Simulation summary

A neutral Zn interstitial in ZnSiN2 (R3m) (28-atom cell, from the pure elements) was studied in r2SCAN+rVV10, where its defect formation energy equals 5.14 eV.
A neutral V_In center (site 2 of 6) in AlIn₆Sb₇ (P1, #1) (28 atoms per supercell, pure elements as reference) was studied in r2SCAN meta-GGA (remark: doubtful), where its defect formation energy equals 2.87 eV.
Within r2SCAN+D3(BJ), a neutral V_O center (site 3 of 4) in Zn₆CdO₇ (Imm2, #44) (28 atoms per supercell, pure elements as reference) is found to have a defect formation energy of 3.62 eV.
A neutral V_Pd center (next to 4 Mg, 6 Pd and 4 Sc) in Pd₃Sc₂Mg (P4/mmm, #123) (24 atoms per supercell, pure elements as reference) was studied in HSE06 hybrid DFT (remark: doubtful: it includes the strain energy of another functional's geometry), where its defect formation energy equals 2.24 eV.
Within rVV10, a neutral v_Ta center in VWTa₂S₈ (Imm2, #44) (24 atoms per supercell, pure elements as reference) is found to have a defect formation energy of 4.90 eV.
Within rVV10, a neutral V_Br center in CoTeBr (Cm, #8) (36 atoms per supercell, pure elements as reference) (remark: doubtful: it relaxed to a cell whose proportions differ from the given one's by over 8%) is found to have a defect formation energy of 2.39 eV.
A neutral Srᵢ center in Ca₃SrBa₄ (P4/mmm, #123) (32 atoms per supercell, pure elements as reference) was studied in MS-PBEl (remark: doubtful: it includes the strain energy of another functional's geometry), where its defect formation energy equals 1.52 eV.
A neutral La-on-Al antisite (site 2 of 2) in LaBiAl2O6 (R3) (40-atom cell, from the pure elements) was studied in r2SCAN+D3(BJ)-ATM, where its defect formation energy equals 4.87 eV.
Within vdW-DF2, a neutral V_Pb center (next to 1 S and 5 Se) in Pb₅SSe₃Te (I4mm, #107) (30 atoms per supercell, pure elements as reference) (remark: doubtful: it includes the strain energy of another functional's geometry) is found to have a defect formation energy of 2.10 eV.
Within r2SCAN meta-GGA, a neutral N interstitial in FeSb4 (C2221) (30-atom cell, Fe-rich) is found to have a defect formation energy of 1.88 eV.
Within r2SCAN+rVV10, a neutral Fᵢ center in CoLa₂Ba₂Te₂O₁₂ (R-3, #148) (38 atoms per supercell, pure elements as reference) (remark: doubtful: it includes the strain energy of another functional's geometry) is found to have a defect formation energy of -0.02 eV.
A neutral Cuᵢ center in Zn₅MgS₄Se₂ (Cm, #8) (24 atoms per supercell, pure elements as reference) was studied in HSE06 hybrid DFT (remark: doubtful: it includes the strain energy of another functional's geometry), where its defect formation energy equals 2.96 eV.
Within PET-MAD-S 1.6 (machine-learned potential), a neutral S_Se center in Sn₂SSe (R3m, #160) (28 atoms per supercell, pure elements as reference) (remark: doubtful: it includes the strain energy of another functional's geometry) is found to have a defect formation energy of -0.03 eV.
A neutral Hf_As center in CuHf₆As₂ (P31m, #157) (27 atoms per supercell, pure elements as reference) was studied in r2SCAN meta-GGA, where its defect formation energy equals 4.35 eV.
A neutral Si_Mg center (7-fold site) in La₂Mg₆Si₃ (P31m, #157) (66 atoms per supercell, pure elements as reference) was studied in r2SCAN+SOC (remark: doubtful: it includes the strain energy of another functional's geometry), where its defect formation energy equals 1.16 eV.
Within r2SCAN+D3(BJ)-ATM, a neutral V_Ca center (5-fold site) in PdCa₃Ba (I4mm, #107) (25 atoms per supercell, pure elements as reference) is found to have a defect formation energy of 1.01 eV.